{"compound": "interstitial H at the metastable form of the coincidence interface of C54 TiSi2(001) with N-terminated wurtzite AlN(000-1)", "system": "one solute atom per 0.79 nm², matched at 4:9 surface cells, rotated by 0.1°, AlN strained by 2.5% and 1.9%, with a the shortest axis and c the longest", "method": "DFT-r2SCAN", "remark": "not checked against measurements; an idealized interface, with no sites tried inside the AlN; the clean interface may be only metastable; the conductor would break within itself first", "free-surface segregation energy from an interstitial site in bulk TiSi2 (negative if bound), solute on the TiSi2 fracture surface [eV]": -0.95}
{"compound": "interstitial O at the coherent interface of C54 TiSi2(001) with O-terminated α-quartz SiO2(0001)", "system": "area per solute 0.59 nm², commensurate at 1:1 surface cells, twist angle of 0.1°, in-plane strains of -2.9% and -3.4% in SiO2, lattice axes labelled a < b < c", "method": "DFT-r2SCAN", "remark": "not checked against measurements; an idealized interface, with no sites tried inside the SiO2; the fracture surfaces are metastable; the host has moments that may be an artifact; the conductor would break within itself first; the bare oxygen-rich face may have a lower form", "free-surface segregation energy from an interstitial site in bulk TiSi2 (negative if bound), solute on the TiSi2 fracture surface [eV]": -3.66}
{"compound": "interstitial O at the coincidence interface of C54 TiSi2(001) with Si-terminated 3C-SiC(111)", "system": "area per solute 0.59 nm², commensurate at 3:7 surface cells, twist angle of 10.7°, in-plane strains of 1.6% and 1% in SiC, lattice axes labelled a < b < c", "method": "DFT-r2SCAN", "remark": "not checked against measurements; an idealized interface, with no sites tried inside the SiC", "free-surface segregation energy from an interstitial site in bulk TiSi2 (negative if bound), solute on the TiSi2 fracture surface [eV]": -3.38}
{"compound": "F in an interstitial site at the coincidence boundary between TiSi2(001) (C54 phase) and TiN(111) (Ti-terminated)", "system": "area per solute 1.38 nm², commensurate at 7:19 surface cells, twist angle of 4.2°, in-plane strains of -3.1% and -3.6% in TiN, lattice axes labelled a < b < c", "method": "DFT-r2SCAN", "remark": "not checked against measurements; an idealized interface, with no sites tried inside the TiN; may not be fully relaxed; the host has moments that may be an artifact; the interface was relaxed in a higher electronic state; the conductor would break within itself first", "free-surface segregation energy from an interstitial site in bulk TiSi2 (negative if bound), solute on the TiSi2 fracture surface [eV]": -4.66}
{"compound": "interstitial N at the coincidence interface of C54 TiSi2(001) with Ru(0001)", "system": "1 solute atom per 0.79 nm², 1:3 surface cell match, 29.9° rotation, Ru strained by 2% and 1.4%, a < b < c setting", "method": "DFT-r2SCAN", "remark": "not checked against measurements; an idealized interface, with no sites tried inside the Ru; the conductor would break within itself first", "free-surface segregation energy from an interstitial site in bulk TiSi2 (negative if bound), solute on the TiSi2 fracture surface [eV]": -2.27}
{"compound": "interstitial F at the coincidence interface of C54 TiSi2(001) with two sheets of graphene", "system": "one solute atom per 0.59 nm², matched at 1:4 surface cells, rotated by 0.1°, graphene strained by -2.8% and -3.4%, with a the shortest axis and c the longest", "method": "r²SCAN+rVV10", "remark": "not checked against measurements; an idealized interface, with no sites tried inside the graphene", "free-surface segregation energy from an interstitial site in bulk TiSi2 (negative if bound) (solute on the graphene fracture surface) [eV]": -0.65}
{"compound": "interstitial B at the coincidence interface of C54 TiSi2(001) with Ta-terminated WC-type TaN(0001)", "system": "area per solute 1.38 nm², commensurate at 7:19 surface cells, twist angle of 4.2°, in-plane strains of -1.2% and -1.8% in TaN, lattice axes labelled a < b < c", "method": "DFT-r2SCAN", "remark": "not checked against measurements; an idealized interface, with no sites tried inside the TaN; the host has moments that may be an artifact; the conductor would break within itself first", "free-surface segregation energy from an interstitial site in bulk TiSi2 (negative if bound), solute on the TiSi2 fracture surface [eV]": -1.11}
{"compound": "interstitial O at the coincidence interface of C54 TiSi2(001) with bcc Ta(110)", "system": "1 solute atom per 1.18 nm², 6:15 surface cell match, 10.7° rotation, Ta strained by 1.6% and 0.2%, a < b < c setting", "method": "DFT-r2SCAN", "remark": "not checked against measurements; an idealized interface, with no sites tried inside the Ta; the conductor would break within itself first", "free-surface segregation energy from an interstitial site in bulk TiSi2 (negative if bound), solute on the TiSi2 fracture surface [eV]": -3.44}